First-principles data

* CuInP₂S₆-type monolayer of CuYP₂Se₆, P↑, relaxed from a polar initial configuration: r2SCAN (remark: the same calculation in r2SCAN+rVV10 missed its lab check; another form is lower than the polar one) height of the mobile cation above the layer's middle 1.243 Å